Calculated properties

Calculations on the (110) surface of ZnO [F-43m] (9.7 Å film) with DFT (PBEsol) yield an E$_{vac}$ − E$_{VBM}$ of 6.03 eV. Experiment gives ZnO (P63mc) an ionisation energy of 7.92 eV.
Calculations on the (001) surface of chlorargyrite (silver(I) chloride) (16.9 Å film) with DFT (PBEsol) yield an E$_{vac}$ − E$_{VBM}$ of 5.44 eV. In the lab, AgCl (Fm-3m) shows an ionisation energy of 6 eV (photoemission threshold).